{"formula": "LaPdBi2", "sg": "#129", "case": "neutral vacancy on the La sublattice", "xc": "r2SCAN+rVV10", "change in total cell magnetization due to one vacancy [μB]": 0.00}
{"formula": "Ba2SrTeO6", "sg": "#148", "xc": "the study of doping limits (r2SCAN, against HSE06's band edges)", "E_pin(p-type) − E_VBM [eV]": 1.04, "E_CBM − E_pin for n-type doping [eV]": 1.51}
{"formula": "Be31FeO32", "sg": "#42", "xc": "r²SCAN", "shear elastic modulus [GPa]": 129, "Young modulus [GPa]": 322}
{"formula": "ZrTiPd", "sg": "P4/nmm", "case": "(001) surface", "xc": "r2SCAN+rVV10", "surface energy [J m-2]": 2.14}